Relaxed structures from a DFT study of these cases:
- an N vacancy with added 2 H near the interface of Si3N4 on Si(001)
- an N vacancy near the interface of Si3N4 on Si(001)

They can include metastable forms and reference structures, such as a clean host or a free molecule. Learned potentials proposed many of the starting structures, and made any amorphous part.

A periodic cell (H20N71Si163, charge +3), relaxed in r2SCAN:
254
Lattice="11.5491 0 0 0 11.5491 0 0.5542 0.4135 28.1478" pbc="T T T"
N 6.828 3.538 0.026
N 11.363 5.046 0.083
Si 6.569 8.953 0.111
N 6.553 10.637 0.163
H 0.08 6.002 0.288
N 4.009 3.972 0.492
N 4.142 0.187 0.612
Si 9.72 0.449 0.836
Si 9.906 4.557 1.004
Si 9.716 8.451 0.993
Si 2.451 3.483 1.178
Si 5.621 3.807 1.233
Si 2.798 7.732 1.338
Si 2.527 11.514 1.281
Si 5.635 11.413 1.462
Si 5.193 7.826 1.573
Si 9.965 2.37 2.237
Si 2.103 5.677 2.362
Si 9.753 6.386 2.396
Si 5.875 5.805 2.532
Si 9.623 10.194 2.499
Si 5.98 1.926 2.594
Si 2.147 9.631 2.603
Si 2.256 1.813 2.723
Si 5.711 9.668 2.961
Si 8.028 2.164 3.733
Si 0.168 6.059 3.718
Si 0.192 2.152 3.807
Si 7.861 6.05 3.791
Si 0.086 9.881 3.786
Si 3.95 5.77 3.9
Si 7.821 9.844 3.971
Si 4.136 1.933 4.07
Si 3.827 9.729 4.239
Si 0.173 4.112 5.122
Si 7.922 4.077 5.126
Si 0.155 0.225 5.203
Si 7.886 0.272 5.23
Si 0.154 7.927 5.155
Si 4.036 3.928 5.313
Si 3.938 7.694 5.33
Si 7.846 7.884 5.256
Si 3.998 0.122 5.501
Si 9.82 4.058 6.523
Si 9.8 0.18 6.603
Si 2.053 4.032 6.569
Si 6.013 4.031 6.564
Si 2.01 7.845 6.618
Si 5.921 7.836 6.605
Si 9.801 7.857 6.563
Si 2.005 0.203 6.689
Si 6.007 0.186 6.686
Si 9.806 2.149 7.916
Si 9.806 5.947 7.938
Si 9.799 9.77 7.95
Si 5.971 2.146 7.979
Si 2.032 2.152 7.984
Si 2.045 5.932 7.96
Si 5.963 5.93 7.959
Si 2.062 9.769 7.97
Si 5.966 9.756 7.971
Si 7.905 2.147 9.311
Si 11.681 2.147 9.343
Si 4.002 2.152 9.287
Si 7.883 5.947 9.307
Si 11.704 5.931 9.334
Si 4.001 5.957 9.277
Si 7.878 9.739 9.332
Si 11.713 9.749 9.342
Si 4.013 9.776 9.296
Si 4.012 0.184 10.585
Si 7.89 0.18 10.594
Si 11.715 0.173 10.618
Si 3.992 4.07 10.664
Si 7.881 4.064 10.702
Si 11.711 4.057 10.729
Si 4.008 7.847 10.683
Si 7.872 7.82 10.727
Si 11.724 7.823 10.729
Si 2.103 0.198 11.948
Si 5.947 0.217 11.906
Si 5.911 4.087 12.015
Si 9.798 11.665 11.954
Si 2.106 4.077 12.075
Si 9.797 4.069 12.077
Si 2.114 7.834 12.101
Si 5.914 7.833 12.075
Si 9.799 7.794 12.087
Si 9.813 2.053 13.246
Si 2.142 2.103 13.332
Si 5.881 2.13 13.28
Si 2.07 9.849 13.32
Si 9.801 9.758 13.349
Si 5.975 9.866 13.261
Si 5.886 5.915 13.521
Si 2.128 5.929 13.567
Si 9.826 5.928 13.557
Si 7.851 2.021 14.491
Si 11.729 2.014 14.576
Si 4.047 9.997 14.556
Si 7.859 9.728 14.659
Si 11.712 9.761 14.711
Si 4.032 2.192 14.758
Si 7.831 5.894 14.854
Si 11.768 5.927 14.972
Si 4.022 5.946 15.052
Si 7.833 11.721 15.886
Si 7.95 3.793 15.982
Si 4.114 8.196 15.963
Si 11.656 11.716 16.002
Si 3.964 0.277 16.085
Si 11.73 3.786 16.073
Si 7.779 7.865 16.139
Si 11.851 7.963 16.25
Si 3.951 3.848 16.492
Si 9.679 0.653 17.242
H 9.621 9.776 17.167
Si 9.814 3.141 17.258
Si 9.751 8.279 17.302
Si 5.964 11.605 17.289
Si 5.903 8.475 17.442
Si 2.37 8.643 17.404
Si 1.991 11.763 17.404
Si 6.185 3.475 17.452
Si 1.813 3.302 17.708
N 6.069 10.093 18.149
N 2.136 10.225 18.272
H 7.399 1.442 18.363
N 6.372 1.503 18.455
N 1.686 1.64 18.491
N 2.799 7.379 18.554
N 5.662 7.359 18.756
H 6.869 10.09 18.795
N 9.821 3.967 18.89
N 6.716 4.357 18.906
N 1.342 4.508 18.931
H 11.605 7.155 18.942
H 6.494 6.877 19.074
Si 9.97 11.119 19.34
N 4.022 5.013 19.396
Si 4.205 6.771 19.4
N 11.16 9.855 19.467
Si 8.28 4.172 19.639
Si 1.39 7.295 19.556
Si 9.834 8.693 19.604
Si 11.359 4.253 19.767
Si 1.274 10.105 19.797
H 10.174 1.744 19.937
Si 0.82 1.363 20.03
N 10.694 0.893 20.109
Si 5.362 4.174 20.066
N 8.771 10.088 20.094
Si 6.118 1.903 20.211
Si 2.476 4.839 20.25
N 7.736 2.636 20.647
N 1.704 8.695 20.56
N 0.501 2.916 20.663
H 8.413 1.88 20.782
N 1.782 6.279 20.833
N 1.581 11.517 20.815
H 6.197 8.887 20.869
H 4.019 10.305 20.85
N 9.293 7.779 20.992
N 8.37 5.106 21.082
N 4.211 7.043 21.193
N 10.934 5.064 21.27
N 5.826 0.763 21.491
Si 2.637 7.661 21.547
N 5.76 4.823 21.631
H 6.539 5.478 21.573
Si 8.391 9.263 21.594
Si 9.623 6.197 21.712
N 6.645 9.337 21.669
N 3.132 4.245 21.761
N 3.996 10.415 21.868
Si 11.216 3.47 22.039
Si 8.258 3.72 22.07
Si 4.318 5.574 22.204
Si 2.602 11.415 22.238
N 9.703 2.801 22.337
Si 5.677 10.571 22.326
N 3.134 1.555 22.393
Si 4.794 1.624 22.526
H 11.602 8.742 22.478
H 11.041 11.53 22.82
Si 2.46 3.106 22.876
N 11.305 7.945 23.031
N 2.431 8.059 23.117
N 0.78 3.026 23.222
N 8.976 9.559 23.229
N 9.28 6.43 23.432
N 7.962 3.847 23.747
Si 9.827 8.099 23.848
N 2.091 10.817 23.811
N 10.895 11.537 23.828
N 8.209 0.954 23.857
Si 9.08 2.43 23.905
N 4.238 5.884 23.89
Si 1.109 7.41 23.923
N 5.446 2.04 23.985
N 6.038 10.854 24.004
N 1.37 5.762 24.055
H 4.476 7.935 24.19
Si 9.24 11.088 24.206
Si 2.672 9.218 24.337
N 3.072 3.513 24.396
H 0.613 5.255 24.516
Si 8.385 5.371 24.533
Si 6.631 0.864 24.555
N 4.328 8.826 24.651
Si 2.824 5.201 24.761
Si 0.8 11.536 24.806
Si 11.962 2.739 24.864
N 7.023 6.322 24.903
N 10.252 2.54 25.059
Si 5.482 5.653 25.052
Si 4.424 2.826 25.206
N 1.4 8.412 25.319
Si 5.565 9.757 25.316
N 1.287 1.487 25.547
N 10.094 8.412 25.556
N 5.217 4.169 25.849
N 11.935 4.093 25.898
N 8.796 10.846 25.864
N 9.108 4.911 26.034
N 11.904 10.697 26.166
N 6.575 0.995 26.257
Si 10.293 3.744 26.265
N 6.975 8.857 26.27
Si 11.669 9.022 26.285
N 3.902 1.726 26.385
Si 8.808 9.23 26.372
N 2.791 5.357 26.489
Si 6.747 7.104 26.468
N 4.712 10.581 26.507
N 5.16 6.561 26.567
Si 2.271 1.717 26.998
H 4.045 10.015 27.019
Si 5.016 0.612 27.059
Si 4.412 5.117 27.118
Si 8.014 11.931 27.097
Si 1.392 4.589 27.175
H 10.243 3.242 27.631
Si 8.562 5.091 27.715
N 7.771 6.593 27.697
N 9.057 1.331 27.919
Si 11.99 11.059 27.858
N 2.031 3.198 27.951
N 11.601 9.227 28.04
N 2.021 11.878 28.026
H 7.729 2.986 28.137
H 8.355 7.315 28.107
H 2.984 8.337 28.051
N 8.841 9.003 28.073

A periodic cell (H20N71Si163, charge +3), relaxed in r2SCAN:
254
Lattice="11.5491 0 0 0 11.5491 0 0.5542 0.4135 28.1478" pbc="T T T"
N 6.842 3.521 0.029
N 11.384 5.035 0.088
Si 6.572 8.929 0.08
N 6.574 10.613 0.177
H 0.078 6.003 0.264
N 4.018 3.948 0.482
N 4.15 0.161 0.615
Si 9.726 0.435 0.83
Si 9.914 4.548 0.983
Si 9.722 8.443 0.98
Si 2.459 3.468 1.164
Si 5.628 3.789 1.223
Si 2.803 7.723 1.339
Si 2.535 11.505 1.276
Si 5.645 11.39 1.455
Si 5.201 7.816 1.564
Si 9.968 2.362 2.236
Si 2.11 5.667 2.363
Si 9.758 6.376 2.392
Si 5.876 5.793 2.525
Si 9.625 10.177 2.504
Si 5.985 1.91 2.592
Si 2.145 9.619 2.608
Si 2.263 1.809 2.725
Si 5.713 9.646 2.965
Si 8.032 2.156 3.733
Si 0.172 6.046 3.713
Si 0.199 2.145 3.804
Si 7.864 6.041 3.783
Si 0.083 9.875 3.787
Si 3.956 5.76 3.898
Si 7.819 9.84 3.974
Si 4.143 1.928 4.068
Si 3.825 9.732 4.239
Si 0.174 4.107 5.128
Si 7.923 4.073 5.127
Si 0.155 0.221 5.207
Si 7.889 0.268 5.236
Si 0.154 7.918 5.157
Si 4.039 3.921 5.319
Si 3.948 7.685 5.33
Si 7.848 7.875 5.258
Si 3.999 0.117 5.508
Si 9.821 4.055 6.526
Si 9.801 0.179 6.609
Si 2.057 4.03 6.574
Si 6.017 4.029 6.567
Si 2.012 7.85 6.615
Si 5.924 7.836 6.607
Si 9.8 7.856 6.565
Si 2.003 0.204 6.693
Si 6.009 0.185 6.689
Si 9.805 2.148 7.922
Si 9.806 5.947 7.943
Si 5.971 2.144 7.984
Si 2.032 2.151 7.99
Si 2.052 5.933 7.962
Si 5.96 5.928 7.965
Si 2.066 9.77 7.973
Si 5.967 9.756 7.976
Si 9.801 9.771 7.955
Si 4.003 2.156 9.292
Si 7.904 2.15 9.316
Si 11.68 2.151 9.347
Si 11.705 5.938 9.335
Si 4.003 5.962 9.285
Si 7.882 5.951 9.312
Si 7.878 9.74 9.336
Si 11.712 9.749 9.345
Si 4.014 9.777 9.301
Si 4.012 0.186 10.588
Si 7.886 0.183 10.596
Si 11.717 0.177 10.617
Si 3.991 4.071 10.67
Si 7.875 4.067 10.706
Si 11.713 4.062 10.73
Si 7.868 7.825 10.733
Si 11.728 7.828 10.736
Si 4.01 7.853 10.691
Si 2.101 0.206 11.949
Si 5.945 0.223 11.911
Si 5.91 4.093 12.025
Si 9.797 11.668 11.951
Si 2.105 4.084 12.082
Si 9.795 4.076 12.076
Si 2.115 7.84 12.111
Si 5.911 7.839 12.087
Si 9.797 7.795 12.091
Si 9.809 2.058 13.24
Si 2.139 2.109 13.335
Si 5.879 2.134 13.288
Si 9.797 9.765 13.345
Si 2.069 9.861 13.323
Si 5.974 9.876 13.269
Si 5.881 5.921 13.534
Si 2.129 5.936 13.577
Si 9.817 5.931 13.563
Si 7.854 2.023 14.494
Si 11.723 2.025 14.577
Si 4.043 10.02 14.564
Si 7.86 9.736 14.666
Si 11.706 9.772 14.708
Si 4.025 2.207 14.764
Si 7.824 5.885 14.87
Si 11.763 5.932 14.975
Si 4.018 5.947 15.074
Si 7.853 11.728 15.898
Si 7.928 3.782 15.993
Si 4.114 8.214 15.959
Si 11.64 11.727 16
Si 3.973 0.3 16.101
Si 11.707 3.794 16.075
Si 7.779 7.87 16.139
Si 11.842 7.976 16.243
Si 3.948 3.842 16.52
H 9.615 9.789 17.151
Si 9.69 0.677 17.276
Si 9.798 3.166 17.283
Si 9.747 8.296 17.307
Si 5.985 11.64 17.308
Si 5.902 8.502 17.443
Si 2.363 8.664 17.391
Si 1.976 11.779 17.399
Si 6.178 3.438 17.491
Si 1.782 3.308 17.716
N 6.062 10.115 18.152
N 2.122 10.242 18.256
N 6.408 1.545 18.445
H 7.437 1.476 18.367
N 1.625 1.635 18.495
N 2.782 7.419 18.55
N 5.661 7.371 18.737
N 6.705 4.459 18.831
H 6.824 10.099 18.843
N 9.801 4.011 18.879
N 1.314 4.519 18.929
H 6.435 6.732 18.888
H 11.592 7.2 18.925
N 4.002 5.055 19.377
Si 4.196 6.8 19.388
Si 9.932 11.14 19.392
N 11.149 9.886 19.452
Si 8.228 4.169 19.647
Si 1.371 7.339 19.55
Si 9.834 8.706 19.611
Si 11.324 4.254 19.763
Si 1.263 10.133 19.785
Si 0.739 1.36 20.039
Si 5.371 4.185 20.019
N 8.752 10.072 20.099
N 10.648 0.85 20.246
Si 2.46 4.889 20.22
Si 6.235 1.909 20.275
H 10.034 1.625 20.474
N 7.699 2.749 20.603
N 1.687 8.733 20.562
N 0.489 2.915 20.66
N 1.76 6.32 20.82
N 1.607 11.541 20.806
H 6.182 8.797 20.94
H 4.031 10.219 20.856
N 9.318 7.782 20.999
N 8.384 5.115 21.09
H 3.105 1.77 21.197
N 4.193 7.094 21.176
N 10.947 5.064 21.278
N 5.912 0.679 21.492
H 6.572 5.482 21.537
Si 2.624 7.692 21.535
N 5.742 4.889 21.569
Si 8.378 9.243 21.602
N 3.099 4.305 21.741
Si 9.615 6.184 21.703
N 6.643 9.291 21.704
N 4.014 10.389 21.863
Si 11.216 3.478 22.04
Si 8.268 3.646 21.992
N 3.198 1.612 22.209
Si 4.326 5.618 22.167
Si 2.637 11.37 22.226
N 9.733 2.771 22.34
Si 5.709 10.604 22.301
Si 5.026 1.917 22.351
H 11.608 8.74 22.472
H 11.038 11.552 22.818
Si 2.461 3.178 22.855
N 11.321 7.953 23.044
N 2.437 8.073 23.113
N 0.798 3.027 23.216
N 8.985 9.549 23.237
N 9.296 6.425 23.432
N 7.967 3.827 23.7
Si 9.836 8.089 23.841
N 2.137 10.848 23.819
N 10.909 11.522 23.828
N 8.212 0.94 23.881
Si 9.075 2.423 23.889
N 4.247 5.877 23.872
Si 1.125 7.413 23.922
N 5.404 1.942 23.997
N 6.07 10.809 24.009
N 1.388 5.763 24.06
H 4.487 7.934 24.171
Si 9.243 11.079 24.204
Si 2.695 9.219 24.339
N 3.095 3.489 24.373
Si 6.618 0.824 24.549
H 0.625 5.259 24.512
Si 8.386 5.343 24.49
Si 2.845 5.19 24.746
N 4.333 8.8 24.677
Si 0.81 11.538 24.799
Si 11.964 2.733 24.854
N 7.032 6.305 24.889
N 10.257 2.528 25.048
Si 5.494 5.632 25.027
Si 4.446 2.787 25.181
N 1.419 8.415 25.321
Si 5.577 9.745 25.302
N 1.294 1.488 25.548
N 10.112 8.397 25.559
N 5.226 4.144 25.826
N 11.935 4.086 25.895
N 8.819 10.832 25.877
N 9.098 4.89 26.014
Si 10.289 3.732 26.245
N 11.923 10.695 26.163
N 6.581 0.966 26.265
N 6.988 8.838 26.287
Si 11.679 9.018 26.273
N 3.91 1.723 26.401
Si 8.828 9.213 26.368
N 2.806 5.328 26.478
Si 6.758 7.078 26.451
N 4.728 10.558 26.513
N 5.174 6.532 26.56
Si 2.279 1.713 26.993
H 4.045 9.993 27.003
Si 5.021 0.594 27.051
Si 4.429 5.085 27.095
Si 8.021 11.913 27.091
Si 1.399 4.579 27.162
H 10.232 3.241 27.62
Si 8.566 5.076 27.69
N 7.77 6.574 27.698
N 9.054 1.317 27.933
Si 11.999 11.05 27.85
N 2.029 3.19 27.955
N 11.609 9.224 28.037
N 2.024 11.876 28.032
H 7.737 2.967 28.128
H 8.367 7.297 28.089
H 2.979 8.322 28.055
N 8.85 8.979 28.073

A periodic cell (H20N71Si163, charge +3), relaxed in r2SCAN:
254
Lattice="11.5491 0 0 0 11.5491 0 0.5542 0.4135 28.1478" pbc="T T T"
N 6.835 3.523 0.027
N 11.38 5.04 0.081
Si 6.573 8.929 0.084
N 6.579 10.612 0.187
H 0.077 6.006 0.264
N 4.012 3.946 0.48
N 4.149 0.156 0.617
Si 9.726 0.433 0.834
Si 9.912 4.549 0.982
Si 9.72 8.441 0.983
Si 2.451 3.47 1.163
Si 5.621 3.789 1.224
Si 2.801 7.723 1.343
Si 2.533 11.505 1.277
Si 5.643 11.387 1.46
Si 5.199 7.816 1.567
Si 9.966 2.361 2.238
Si 2.106 5.667 2.365
Si 9.755 6.374 2.395
Si 5.871 5.791 2.528
Si 9.622 10.174 2.507
Si 5.981 1.909 2.594
Si 2.14 9.618 2.61
Si 2.259 1.809 2.725
Si 5.708 9.643 2.971
Si 8.029 2.155 3.735
Si 0.168 6.044 3.717
Si 0.196 2.145 3.807
Si 7.86 6.038 3.785
Si 0.079 9.874 3.791
Si 3.951 5.758 3.902
Si 7.815 9.838 3.977
Si 4.137 1.927 4.07
Si 3.819 9.73 4.243
Si 0.171 4.105 5.133
Si 7.92 4.07 5.131
Si 0.152 0.22 5.21
Si 7.886 0.267 5.239
Si 0.15 7.916 5.162
Si 4.035 3.919 5.324
Si 3.944 7.681 5.335
Si 7.845 7.871 5.26
Si 3.994 0.115 5.512
Si 9.817 4.053 6.53
Si 9.797 0.178 6.612
Si 2.052 4.029 6.58
Si 6.014 4.025 6.572
Si 2.006 7.849 6.62
Si 5.922 7.833 6.611
Si 9.795 7.853 6.569
Si 1.998 0.203 6.698
Si 6.005 0.182 6.693
Si 9.801 2.146 7.927
Si 9.802 5.944 7.948
Si 2.029 2.149 7.996
Si 5.968 2.139 7.989
Si 2.049 5.932 7.97
Si 5.959 5.923 7.97
Si 2.062 9.769 7.978
Si 5.965 9.752 7.979
Si 9.797 9.769 7.957
Si 7.9 2.147 9.321
Si 4 2.153 9.297
Si 7.88 5.948 9.318
Si 11.699 5.939 9.342
Si 4.001 5.96 9.289
Si 7.876 9.735 9.341
Si 11.706 9.744 9.349
Si 4.011 9.771 9.304
Si 11.675 2.151 9.352
Si 4.012 0.181 10.589
Si 7.884 0.178 10.601
Si 11.717 0.174 10.617
Si 3.991 4.068 10.675
Si 7.873 4.061 10.714
Si 11.712 4.061 10.738
Si 4.01 7.849 10.695
Si 7.866 7.821 10.739
Si 11.722 7.827 10.745
Si 2.099 0.202 11.948
Si 5.941 0.218 11.915
Si 5.907 4.089 12.033
Si 9.797 11.663 11.953
Si 2.106 4.084 12.087
Si 9.792 4.076 12.085
Si 2.114 7.833 12.112
Si 5.911 7.831 12.093
Si 9.79 7.791 12.107
Si 9.816 2.051 13.24
Si 2.145 2.104 13.332
Si 5.879 2.126 13.292
Si 2.068 9.854 13.319
Si 5.973 9.868 13.271
Si 9.795 9.766 13.355
Si 5.88 5.916 13.543
Si 2.137 5.936 13.584
Si 9.805 5.925 13.581
Si 7.858 2.016 14.492
Si 11.732 2.012 14.575
Si 4.038 10.02 14.562
Si 7.852 9.752 14.678
Si 11.711 9.77 14.711
Si 4.022 2.196 14.769
Si 7.811 5.862 14.897
Si 11.767 5.923 14.974
Si 4.022 5.938 15.091
Si 7.847 11.741 15.917
Si 7.905 3.749 16.015
Si 4.124 8.222 15.964
Si 11.646 11.72 16.008
Si 4.006 0.283 16.102
Si 11.714 3.784 16.07
Si 7.776 7.875 16.135
Si 11.843 7.966 16.242
Si 4 3.829 16.524
H 9.62 9.781 17.147
Si 9.69 0.681 17.268
Si 9.805 3.15 17.269
Si 9.745 8.289 17.302
Si 5.916 8.563 17.448
Si 2.362 8.665 17.389
Si 6.004 11.733 17.383
Si 1.997 11.773 17.394
Si 6.194 3.269 17.546
Si 1.808 3.291 17.691
N 6.077 10.166 18.173
N 2.125 10.234 18.261
N 6.214 1.617 18.43
N 1.635 1.629 18.492
N 2.78 7.431 18.565
N 5.684 7.412 18.736
N 6.757 4.464 18.779
H 6.427 6.721 18.803
N 9.828 3.991 18.873
N 1.334 4.511 18.913
H 11.595 7.149 18.943
H 6.834 10.134 18.87
N 4.044 5.103 19.384
Si 4.217 6.849 19.375
N 11.143 9.884 19.435
Si 9.926 11.144 19.37
Si 8.25 4.151 19.628
Si 1.37 7.322 19.564
Si 9.829 8.707 19.604
Si 11.341 4.243 19.755
Si 1.25 10.127 19.777
Si 0.74 1.351 20.029
Si 5.458 4.241 19.97
Si 2.491 4.914 20.149
N 8.755 10.073 20.093
N 10.647 0.849 20.235
Si 6.239 1.907 20.173
H 10.03 1.633 20.418
N 7.687 2.756 20.601
N 1.645 8.721 20.573
N 0.502 2.909 20.664
N 1.804 6.301 20.837
H 4.029 10.261 20.841
N 1.597 11.526 20.805
H 6.207 8.863 20.887
N 9.323 7.786 20.999
N 8.403 5.108 21.076
H 3.07 1.717 21.224
N 4.203 7.184 21.17
N 10.961 5.064 21.269
N 5.904 0.714 21.465
H 3.961 3.596 21.507
N 5.78 4.998 21.517
H 6.665 5.513 21.517
Si 2.616 7.721 21.54
Si 8.38 9.253 21.596
N 3.141 4.242 21.699
Si 9.62 6.183 21.691
N 6.645 9.317 21.689
N 4.01 10.396 21.855
Si 11.203 3.475 22.028
Si 8.262 3.641 21.98
N 3.154 1.584 22.24
Si 4.437 5.782 22.166
Si 2.624 11.358 22.231
Si 5.057 1.959 22.347
N 9.727 2.771 22.345
Si 5.711 10.64 22.274
H 11.613 8.72 22.461
H 11.036 11.56 22.819
Si 2.416 3.106 22.899
N 11.326 7.944 23.047
N 2.442 8.067 23.124
N 0.767 3.04 23.232
N 8.988 9.549 23.236
N 9.297 6.422 23.424
N 7.958 3.833 23.692
Si 9.835 8.088 23.836
N 2.128 10.83 23.826
N 10.907 11.527 23.831
N 8.209 0.937 23.884
Si 9.061 2.424 23.889
N 4.272 5.89 23.866
Si 1.126 7.401 23.924
N 5.405 1.914 24.012
N 1.414 5.746 24.025
N 6.073 10.802 23.996
H 4.484 7.931 24.193
Si 9.242 11.08 24.204
N 3.112 3.489 24.362
Si 2.69 9.212 24.355
H 0.652 5.228 24.462
Si 8.388 5.345 24.483
Si 6.616 0.812 24.553
Si 2.863 5.186 24.736
N 4.327 8.797 24.695
Si 0.807 11.53 24.8
Si 11.933 2.723 24.869
N 7.039 6.314 24.888
Si 5.511 5.628 25.036
N 10.233 2.527 25.062
Si 4.46 2.771 25.178
N 1.415 8.394 25.331
Si 5.577 9.75 25.294
N 1.292 1.488 25.543
N 10.109 8.393 25.557
N 5.222 4.143 25.821
N 11.924 4.09 25.89
N 8.823 10.832 25.88
N 9.09 4.898 26.015
N 11.927 10.686 26.164
N 6.584 0.959 26.272
Si 10.277 3.74 26.25
N 6.988 8.841 26.287
Si 11.675 9.009 26.277
N 3.908 1.727 26.407
Si 8.827 9.213 26.368
N 2.806 5.326 26.465
Si 6.76 7.085 26.454
N 4.73 10.561 26.509
N 5.179 6.526 26.56
Si 2.277 1.714 26.994
H 4.047 9.993 26.996
Si 5.021 0.594 27.054
Si 4.427 5.082 27.094
Si 8.023 11.911 27.096
Si 1.394 4.582 27.154
H 10.227 3.247 27.625
Si 8.559 5.079 27.693
N 7.766 6.578 27.704
N 9.056 1.318 27.936
N 2.023 3.195 27.949
Si 11.998 11.045 27.852
N 11.608 9.219 28.04
N 2.021 11.878 28.032
H 7.729 2.97 28.124
H 8.37 7.299 28.089
H 2.978 8.321 28.058
N 8.85 8.977 28.073
